Calculated properties

Task: estimate the r²SCAN+rVV10 result for an isolated sheet of HfTe₄W.
Answer: work function φ 4.68 eV

Q: What does Stillinger-Weber (force field) give for HgZnSSe (space group P3m1) (-1% biaxial strain in the (11-20) plane)?
A: The cell volume per atom is 23.5 Å^3/atom.

Q: What does DFT-PBEsol give for Mg₃MnO₄ (space group Pm-3m, No. 221) (-2% biaxial strain parallel to (001))?
A: The total magnetic moment per atom is 0.00 Bohr magnetons per atom.

Task: estimate the DFT-PBEsol result for CdHg₂Se₄Sn (space group Pmmm, No. 47).
Answer: cell volume per atom 23.5 Å^3/atom

Task: estimate the SevenNet-0 (machine-learned potential) result for BiFeS₃ (space group R3m, No. 160) (external pressure of 2 GPa).
Answer: cell volume per atom 18.5 Å^3/atom

Task: estimate the DFT-PBEsol result for CMn₃Pt (space group P-4m2, No. 115).
Answer: heat of formation -0.17 eV/atom

Q: What does mBJ give for ordered PbZr₀.₅Ti₀.₅O₃ (space group I4/m, No. 87) (+3% biaxial strain parallel to (001)) (remark: doubtful)?
A: The electron effective mass is 1.01 m₀.

Task: estimate the DFT (LDA) result for Ag₂MnSn (space group Fm-3m, No. 225).
Answer: total magnetic moment per atom 1.01 Bohr magnetons per atom